Simulation summary

formula & system & functional & remark & solute-induced increase in specific grain boundary resistance [fΩ m²] & area-specific resistance [fΩ m²] & mean probability of electron backscattering into the (8 -9 1 12) grain for incidence from that grain [%] & mean probability of electron backscattering into the (3 2 -5 -18) grain for incidence from that grain [%] & ballistic Landauer conductance per unit area [×10¹⁵ S/m²] \\
\hline
interstitial-site C at the 64° asymmetric boundary joining (8 -9 1 12) and (3 2 -5 -18) grain surfaces in Ru (hcp) & position 9 in the MLIP stability order of 106 sites (most stable = 1), coverage of 0.8 solute atoms per nm² & LAK + Landauer transport & the same calculation in r2SCAN missed its lab check on pure metals' clean boundaries & -0.008 & 0.690 & 53.5 & 55.4 & 0.7889 \\